DFT results

Compound  Space group  Case  Theory  Remark  ²⁷Al principal hyperfine constant A_ii (smallest in magnitude) [MHz]  Intermediate-magnitude principal value of the ²⁷Al hyperfine tensor [MHz]  ²⁷Al principal hyperfine constant A_ii (largest in magnitude) [MHz]
AlN  -  zirconium–zirconium complex (Zr_Al–Zr_Al), charge -1, spin 1/2, about Cs symmetry, nucleus: Al with 4 N at 1.83 to 1.90 Å, 3.25 Å from the atom with the most spin, mean of 2 alike  HSE06  the isotropic part lacks core polarization  17.9  18.1  21.5
alpha-Al2O3  R-3c  Re on Al's site, charge +1, spin 3/2, about C3 symmetry, nucleus: Al with 6 O at 1.82 to 2.01 Å, 2.87 Å from the atom with the most spin, mean of 3 alike  HSE06  the isotropic part lacks core polarization  4.49  4.61  6.89